* MgCoSb6 [C2/m]: r²SCAN+rVV10 density 6.35 g/cm³, energy above competing phases 136 meV/atom, cohesive energy 2.99 eV/atom, states at Fermi level 0.37 per eV per atom
* Sr5CoP4 [P-4m2]: r2SCAN density 3.75 g/cm³, energy above competing phases 183 meV/atom, cohesive energy 3.70 eV/atom
* TiMo4Re2Se8 [P-1]: r2SCAN density 7.58 g/cm³, energy above competing phases 78 meV/atom, cohesive energy 4.81 eV/atom
* Na15SrIn4O9F11 [Pm]: r2SCAN density 4.14 g/cm³, cohesive energy 4.07 eV/atom
* SmScS3 [Cmcm]: r²SCAN+rVV10 density 4.61 g/cm³
* CoGaSb2 [Cmce]: r²SCAN+rVV10 density 7.87 g/cm³, energy above competing phases 246 meV/atom, states at Fermi level 0.36 per eV per atom
* NaAu3Sn4 [P63mc]: r2SCAN density 9.42 g/cm³, energy above competing phases 22 meV/atom, cohesive energy 3.24 eV/atom, states at Fermi level 0.28 per eV per atom
* Cd2TeSe [Pmc21]: r²SCAN+rVV10 density 5.70 g/cm³, energy above competing phases 11 meV/atom, cohesive energy 2.58 eV/atom
* NiGa3O3 [P63/m]: r2SCAN density 5.87 g/cm³, energy above competing phases 530 meV/atom, cohesive energy 4.17 eV/atom
* Sn3Si [P-1]: r2SCAN density 5.08 g/cm³, energy above competing phases 64 meV/atom, cohesive energy 3.55 eV/atom, states at Fermi level 0.02 per eV per atom
* Mn2NbSi [Fm-3m]: r²SCAN+rVV10 density 7.77 g/cm³, energy above competing phases 204 meV/atom, cohesive energy 4.90 eV/atom, states at Fermi level 0.67 per eV per atom
* TiRuO4 [I41/a]: r²SCAN+U density 5.58 g/cm³, energy above competing phases 42 meV/atom